Simulation summary

Mg4Cd2Te3S3 (P1) was studied in r2SCAN+D3(BJ)-ATM, where its CBM effective mass equals 0.22 mₑ. Within LDA, CsAcO<sub>2</sub> (P6<sub>3</sub>/mmc) is found to have a CBM effective mass of 0.55 mₑ. Ca<sub>2</sub>MgTe<sub>3</sub> (P-3m1) was studied in WC, where its CBM effective mass equals 0.37 mₑ. Within r2SCAN, Ga2AlP2As (I-4m2) (remark: doubtful: two programs disagree under PBEsol) is found to have a CBM effective mass of 0.36 mₑ. Within PBEsol, BeAgAuGeS<sub>4</sub> (I-4) (remark: doubtful: the gap is so narrow that the bands may be inverted) is found to have a CBM effective mass of 0.10 mₑ. CaCdO<sub>2</sub> (R-3m) was studied in PBEsol, where its CBM effective mass equals 0.29 mₑ. Ba<sub>3</sub>CaH<sub>4</sub>N<sub>4</sub> (I4mm) was studied in r2SCAN, where its CBM effective mass equals 0.34 mₑ. Within r2SCAN, Ga<sub>5</sub>N<sub>2</sub>PAs<sub>2</sub> (Cm) is found to have a CBM effective mass of 0.07 mₑ. Within PBEsol, KNaCuAs (Ama2) is found to have a CBM effective mass of 0.31 mₑ. Mg<sub>5</sub>VO<sub>6</sub> (C2/m) was studied in vdW-DF2, where its CBM effective mass equals 0.36 mₑ. Within r2SCAN, AgAuAl<sub>2</sub>Se<sub>4</sub> (I-4) is found to have a CBM effective mass of 0.13 mₑ. Within HSE06, Cd<sub>2</sub>Sc<sub>2</sub>O<sub>5</sub> (R3m) is found to have a CBM effective mass of 0.37 mₑ. CaZn3S2Se2 (R3m) was studied in r2SCAN+rVV10, where its CBM effective mass equals 0.19 mₑ. Within TASK, cadmium gallate (CdGa<sub>2</sub>O<sub>4</sub>) (P-42m) is found to have a CBM effective mass of 0.33 mₑ. Mg<sub>4</sub>TeSe<sub>3</sub> (P-43m) was studied in r2SCAN, where its CBM effective mass equals 0.26 mₑ. Within vdW-DF-cx, Sc2AsPSe6Te2 (P1) is found to have a CBM effective mass of 0.44 mₑ.